Computed values

## CoNiSi$_{2}$ (Pmn2$_{1}$), biaxially strained by +1.5% in the (100) plane
DFT-PBEsol results
longest distance from Si to its first shell of neighbours: 2.599 Å
strain normal to the (100) plane: -2.682 %

## Ti$_{2}$HfMoSi$_{4}$ (Pmm2), under 6 GPa
DFT-PBE results
longest distance from Si to its first shell of neighbours: 2.962 Å
change in volume: -4.932 %